DFT results

DFT (PBEsol) predicts that PbGe4 in #160 (on the lattice of SnGe4) has a density of states within about 0.2 eV of the Fermi level of 0.113 states/eV per atom.

BEEF-vdW predicts that Y3IrAg2 in #164 has a density of states within about 0.2 eV of the Fermi level of 0.710 states/eV per atom.

optB88-vdW predicts that LaIr5Al2 in #139 has a density of states within about 0.2 eV of the Fermi level of 0.542 states/eV per atom.

BEEF-vdW predicts that CuSn2Sb in R3m (on the lattice of AuSn2Sb) has a density of states within about 0.2 eV of the Fermi level of 0.558 states/eV per atom and a mean Fermi velocity of 6.442 10⁵ m/s.

r2SCAN meta-GGA gives AuCdCuZn in F-43m a density of states within about 0.2 eV of the Fermi level of 0.238 states/eV per atom, a mean Fermi velocity of 14.30 10⁵ m/s, a Drude plasma energy (mean over directions) of 9.105 eV and a resistivity times mean free path, ρλ (mean over directions) of 8.547 10⁻¹⁶ Ω m².

DFT-LDA gives WC-type niobium nitride in #187 (-3% uniaxial strain along [11-20], other dimensions held) a density of states within about 0.2 eV of the Fermi level of 0.115 states/eV per atom, an energy relative to the unstrained cell of 20.38 meV/atom and a uniaxial stress, positive in tension of -21.11 GPa.

revTPSS predicts that MgZnY in #189 has a density of states within about 0.2 eV of the Fermi level of 1.012 states/eV per atom.

r2SCAN meta-GGA predicts that Ca2AuCu in Fm-3m has a density of states within about 0.2 eV of the Fermi level of 0.700 states/eV per atom, a mean Fermi velocity of 6.311 10⁵ m/s, a Drude plasma energy (mean over directions) of 6.345 eV and a resistivity times mean free path, ρλ (mean over directions) of 9.311 10⁻¹⁶ Ω m².

DFT-LDA predicts that Co2Si2Ge in P-3m1 (on the lattice of Co2Ga2Ge) has a density of states within about 0.2 eV of the Fermi level of 0.381 states/eV per atom.

r2SCAN meta-GGA gives GaB2 in #191 (on the lattice of AlB2) a density of states within about 0.2 eV of the Fermi level of 0.126 states/eV per atom.

DFT (PBEsol) gives Ti2TaAl3 in #164 a density of states within about 0.2 eV of the Fermi level of 0.637 states/eV per atom, a shear modulus (Hill average) of 60.23 GPa, a Young's modulus (Hill average) of 156.1 GPa, an elastic constant C11 of 227.9 GPa, an elastic constant C12 of 123.4 GPa and an elastic constant C13 of 37.44 GPa.

BEEF-vdW predicts that CaCu2SiP in I4mm has a density of states within about 0.2 eV of the Fermi level of 0.207 states/eV per atom.

r2SCAN+D3(BJ)-ATM gives SrRh2Zn in R-3m a density of states within about 0.2 eV of the Fermi level of 0.668 states/eV per atom and a mean Fermi velocity of 2.521 10⁵ m/s.

r2SCAN meta-GGA predicts that CaRh2GaSi in #107 has a density of states within about 0.2 eV of the Fermi level of 0.387 states/eV per atom, a Drude plasma energy (mean over directions) of 4.580 eV, a Drude plasma energy (in the basal plane) of 4.083 eV, a Drude plasma energy (along c) of 5.440 eV, a resistivity times mean free path, ρλ (mean over directions) of 14.57 10⁻¹⁶ Ω m² and a resistivity times mean free path, ρλ (in the basal plane) of 17.12 10⁻¹⁶ Ω m².

HSE06 hybrid DFT gives Fe4Cu5 in I4/mmm (remark: doubtful: it relaxed to a cell whose proportions differ from the given one's by over 8%) a density of states within about 0.2 eV of the Fermi level of 0.378 states/eV per atom, a spin polarisation near the Fermi level of -38.40 % and a largest spin moment on one atom of 3.231 μB.

r2SCAN meta-GGA predicts that Nb2V3Ni in R-3m has a density of states within about 0.2 eV of the Fermi level of 1.147 states/eV per atom.